Calculated properties

monoclinic InTl2Au3O6 (C2/m, No. 12) by r2SCAN+D3(BJ)-ATM -> ΔH_f -0.73 eV atom⁻¹
Ta5Sn (Cmmm) by HSE06 hybrid DFT (remark: doubtful: it includes the strain energy of another functional's geometry) -> ΔH_f -0.10 eV atom⁻¹
monoclinic Sc2Ag2S3Se (C2, No. 5) by r2SCAN meta-GGA -> ΔH_f -1.28 eV atom⁻¹
trigonal V2TiZr3C6 (P3m1, No. 156) by r2SCAN+SOC -> ΔH_f -0.79 eV atom⁻¹
cubic PdRuHf2 (Fm-3m, No. 225) by r2SCAN-L -> ΔH_f -0.65 eV atom⁻¹
trigonal Hg2MgSeTe2 (P3m1, No. 156) by DFT-LDA -> ΔH_f -0.36 eV atom⁻¹
rhombohedral SnMgCl6 (R-3, No. 148) by DFT (PBEsol) -> ΔH_f -1.29 eV atom⁻¹
Ta4TiVN6 (P-6) by MACE-MPA-0 (machine-learned potential) -> ΔH_f -1.05 eV atom⁻¹
rhombohedral As2S2Se (R-3m, No. 166) by vdW-DF-cx -> ΔH_f -0.19 eV atom⁻¹
tetragonal GaHfCa (P4/nmm, No. 129) by r2SCAN meta-GGA -> ΔH_f -0.31 eV atom⁻¹
tetragonal InWTi2 (P4/mmm, No. 123) by r2SCAN meta-GGA -> ΔH_f -0.23 eV atom⁻¹
tetragonal aluminium monoxycarbide (P-4m2, No. 115) by RPA@r2SCAN -> ΔH_f -1.50 eV atom⁻¹
tetragonal Al4Ga3Sb7 (I-4m2, No. 119) by PET-MAD-S 1.6+D3(BJ) (machine-learned potential) -> ΔH_f -0.22 eV atom⁻¹
tetragonal SnGa2PdCa (I4mm, No. 107) by r2SCAN meta-GGA -> ΔH_f -0.59 eV atom⁻¹
orthorhombic Zn2OS (Pmmn, No. 59) by mBEEF -> ΔH_f -0.96 eV atom⁻¹
rhombohedral RhKSe2 (R3m, No. 160) by HSE06 hybrid DFT -> ΔH_f -0.92 eV atom⁻¹
tetragonal PbGe5 (P-4m2, No. 115) by SOGGA -> ΔH_f 0.15 eV atom⁻¹
trigonal In2ZnGeO6 (P-3m1, No. 164) by MACE-MPA-0+D3(BJ) (machine-learned potential) -> ΔH_f -1.43 eV atom⁻¹
rhombohedral SnHf2N (R-3m, No. 166) by mBEEF -> ΔH_f -1.02 eV atom⁻¹
trigonal Al2AgAu2Sr (P-3m1, No. 164) by HSE06 hybrid DFT (remark: doubtful: it includes the strain energy of another functional's geometry) -> ΔH_f -0.52 eV atom⁻¹
CaCuAl4Ge2 (R-3m) by PET-OMat-S (machine-learned potential) -> ΔH_f -0.31 eV atom⁻¹
tetragonal Al5P2AsBi2 (I-4m2, No. 119) by r2SCAN meta-GGA -> ΔH_f -0.34 eV atom⁻¹
tetragonal Rh3Nb2Mg (P4/mmm, No. 123) by DFT (PBEsol) -> ΔH_f -0.44 eV atom⁻¹
monoclinic Mg4GeSe3S2 (Cm, No. 8) by DFT-LDA (remark: doubtful: it includes the strain energy of another functional's geometry) -> ΔH_f -1.16 eV atom⁻¹